DFT results

α-cristobalite SiO2(101) with 4.9 single silanols per nm², band of the O-H stretch of weakly hydrogen-bonded OH bonded to Si (one mode per cell) at the reacting site after the step O-HfCl3* + H2Se → O-HfCl2(SeH)* + HCl (earlier: HfCl4 binds at O-H and loses Cl as HCl), 1.6 nm² cell | rev-vdW-DF2 (remark: such values missed their lab check in r2SCAN+rVV10; the product may have lower forms) | harmonic frequency: 3266 cm⁻¹